Computed values

Sc4AgNi2Li (R-3m) by r²SCAN+rVV10 → formation energy -0.25 eV per atom
Pt2Ni3Pb4 (P3m1), 9 GPa by DFT-PBEsol → volume 17.5 Å³ per atom
CdPb2Br6 (R-3m) by r²SCAN+rVV10 → ρ 5.671 g/cm3, average nearest-neighbour interatomic distance 2.957 Å, unit cell dimension a 4.216 Å, lattice parameter c 57.42 Å, average of the 6 shortest interatomic distances from the Cd site 2.833 Å
Pd5AuSn3 (P63/mcm) by DFT-r2SCAN → formation energy -0.45 eV per atom
CsHI2 (I4/mcm), uniaxial strain ε = -0.5% along [100] by DFT (LDA) → effective mass of electrons 0.70 m_e
KYHfTiO6 (F-43m), 4 GPa by vdW-DF → effective mass of electrons 0.52 m_e
β-NaFeO2-type ZnGeN2, uniaxial strain ε = +2% along [001] by DFT-HSE06 → calculated energy band gap 3.08 eV [experiment: unstrained ZnGeN2 (Pna21): band gap = 3.3 eV (approximate value)]
B2 CoSi, uniaxial strain ε = -0.5% along [111] by DFT-r2SCAN → net magnetic moment μ 0.46 μB per atom